Calculated properties

Q: What does LAK on r2SCAN geometries give for an O atom (bonded to 1 In and 2 Ga at 1.79 to 2.23 Å) in amorphous InGaZnO4 (cooled at 3 K/ps) (defect-free, quenched sample 5) (remark: such values missed their lab check; a learned potential made the glass)?
A: The quadrupole coupling C_Q of ¹⁷O is 5.10 MHz.